DFT results

BEEF-vdW gives a neutral vacant Si site (Va_Si) (site 6 of 8) in Si8Ge5Sn3 (P1, #1) (calculated in a cell of 32 atoms) an electronic DOS in a window of about ±0.4 eV centered on the Fermi energy of 0.174 states/eV per atom.
HSE predicts that ZrSnS4 (P2_1, #4) has a calculated min. direct gap of 1.691 eV.
HSE gives a neutral Sn-on-Zn antisite (Sn_Zn) in Ca2ZnSn (P4/mmm, #123) (calculated in a cell of 32 atoms) an electronic DOS in a window of about ±0.4 eV centered on the Fermi energy of 0.356 states/eV per atom.
HSE predicts that PdZrSb2(100) surface (P4/nmm, #129) (8.5 Å thick layer) (remark: doubtful: it includes the strain energy of another functional's geometry) has a surface energy σ of 1.08 J/m2.